Computed values

[rev-vdW-DF2//r2SCAN+rVV10] TiN(111), with a full layer of O in the places of the next N, and H on one O in three, reaction O-H* + Hf(MeCp)2Me(OMe) → O-Hf(MeCp)2Me* + MeOH (Hf(MeCp)2Me(OMe) = methoxo(methyl)bis(methylcyclopentadienyl)hafnium), 1.62 nm² cell (remark: not checked against measurements): reaction energy (from the separated reactants to the adsorbed products) = -0.35 eV, reaction energy (from the separated reactants to the separated products) = 0.40 eV, reaction energy (from the separated reactants to the separated products, with the surface annealed) = 0.18 eV, desorption energy of the gaseous product = 0.74 eV
[r2SCAN+rVV10] bare Ru(0001), TiBr4 adsorbed on a full inhibitor layer of (dimethylamino)trimethylsilane (bound by SiMe3(NMe2) → SiC5H14N* + ½ H2; 1.9 per nm²), less one molecule per cell,, 1.57 nm² cell: shortest distance from the molecule's Br to the surface's Ru = 2.67 Å, shortest distance from the molecule's Ti to the surface's Ru = 2.16 Å, height of the precursor's Ti above the undisturbed layer's top heavy atom = -2.5 Å, net Bader charge of the adsorbed molecule = -0.71 e